DFT results

## TiAuGa (P-6m2)
r²SCAN results
net magnetization: 0.00 Bohr magnetons per atom

## Pt₂Si₂Sr (P4/nmm)
GGA-PBE results
net magnetization: 0.00 Bohr magnetons per atom

## Lu3SeSF5 (R3m)
r²SCAN results
net magnetization: 0.00 Bohr magnetons per atom

## Cr₂O₆W (P312)
r²SCAN+U results
net magnetization: 0.67 Bohr magnetons per atom

## FeMn₂NiO₆ (P1)
r²SCAN results
net magnetization: 0.00 Bohr magnetons per atom

## Ta2As (P63/mmc)
r²SCAN+rVV10 results
net magnetization: 0.00 Bohr magnetons per atom

## CuPRb₂ (Cmcm)
r²SCAN+rVV10 results
net magnetization: 0.00 Bohr magnetons per atom

## KMg2N2 (C2/m)
r²SCAN results
net magnetization: 0.20 Bohr magnetons per atom

## GeNbRh (F-43m)
r²SCAN results
net magnetization: 0.00 Bohr magnetons per atom

## Tl2SiP2 (Ibam)
r²SCAN results
net magnetization: 0.00 Bohr magnetons per atom

## BiMgNa (P4/nmm)
HSEsol results
net magnetization: 0.00 Bohr magnetons per atom

## As₃Co₃Hf₂Ti (P3m1)
r²SCAN results
net magnetization: 0.00 Bohr magnetons per atom